Calculated properties

Ge5STe4 (Cm) by GGA-PBE → hole mass (harmonic mean over directions) 0.257 m_e